DFT results

Compound & Case & Method & Remark & Result \\
\hline
a-WO$_3$ surface (4.1 OH nm⁻²) representing the native oxide of tungsten & MoO2Cl2 adsorbed on a full inhibitor layer of acetic acid (bound by AcOH + OH* → C2H3O2* + H2O; 3.4 per nm²), 1.46 nm² cell & transition-state theory on r²SCAN+rVV10 & not checked against measurements; one patch of a glass that a learned potential made; with estimated vibrations & Arrhenius activation energy of molecular desorption (400 °C) 0.85 eV; log10 of the prefactor of molecular desorption in s⁻¹ (400 °C) 17.9; log10 of the rate constant of molecular desorption in s⁻¹ (250 °C) 9.7; log10 of the rate constant of molecular desorption in s⁻¹ (400 °C) 11.5; log10 of the rate constant of molecular desorption in s⁻¹ (550 °C) 12.7 \\
gas-phase dissociative electron attachment e⁻ + HfCp2(OMe)2 → HfCp(OMe)2 + Cp⁻ & - & ωB97M-V//ωB97X-D3(BJ) & not checked against measurements & thermochemical threshold energy at 0 K 1.95 eV \\
2D SnSe (monolayer, SnS prototype) & at +4% biaxial strain, relaxed from a polar start & DFT-r2SCAN & not checked against measurements & 2D stress along the armchair axis (positive if tensile) 0.97 N/m; 2D stress along the zigzag axis (positive if tensile) 1.77 N/m \\
elemental silicon & B-Au pair (BSi–AuSi), charge 0, spin 1, about C1 symmetry, nucleus: Si with 4 Si at 2.35 to 2.36 Å, 6.81 Å from the atom with the most spin & DD-PBE0 on HSE06 geometries & the ground state is unsure; the isotropic part lacks core polarization & isotropic ²⁹Si hyperfine coupling a -9.57 MHz; axial ²⁹Si hyperfine coupling b (A∥ = a + 2b) -2.04 MHz \\